Calculated properties

Formula	Case	Functional	Remark	ΔE_seg (free surface) for a solute moving from a bulk Cu substitutional site onto the Cu fracture surface, negative if bound [eV]
Hf at the Cu(111)/TaN(0001) coincidence interface with Ta-terminated WC-type TaN	one solute atom per 0.66 nm², matched at 4:3 surface cells, rotated by 30°, TaN strained by -0.6% and -0.6%	r2SCAN	not checked against measurements; an idealized interface, with no sites tried inside the TaN; the host has moments that may be an artifact; the conductor would break within itself first	-0.12